Simulation summary

Formula  Space group  Case  Method  Remark  Surface energy γ [J/m²]
α-Rb2Te  -  (110) surface, 9.4 Å thin film  HSE06  -  0.2
monoclinic Ga2AlP3  Cc  (010) surface, 17.3 Å thin film  HSE06  -  1.0
Pb4SnSSe4  R3m  (11-20) surface, 6.4 Å film  revTPSS  doubtful: it includes the strain energy of another functional's geometry  0.5
Ba3Se2Po  P-3m1  (10-10) surface, 12.3 Å film  PBEsol  -  0.8
hexagonal YZn2Ga  P6_3/mmc  (10-10) surface, 7.4 Å thin film  HSE06  doubtful: it includes the strain energy of another functional's geometry  1.3
tetragonal U2RhC2  I4/mmm  (001) surface, 12.3 Å thin film  optB86b-vdW  doubtful: it includes the strain energy of another functional's geometry  2.4
wolframite-type MgWO4  -  (001) surface, 9.9 Å thin film  PET-OMat-S (machine-learned potential)  -  1.2
orthorhombic Ba2Se3  Cmc2_1  (010) surface, 17.6 Å thin film  LDA  doubtful: it includes the strain energy of another functional's geometry  0.5